unsupported (110) nanosheet comprising 3 cationic layers of orthorhombic Pbcn-Hf0.5Zr0.5O2, indexed on a 5.0 × 5.7 × 5.2 Å cell, Hf and Zr in alternate planes, bare | r2SCAN+rVV10 (remark: not checked against measurements) | separation of cation layers 1 and 2 (layer 1 outermost, mean of the two faces) 3.708 Å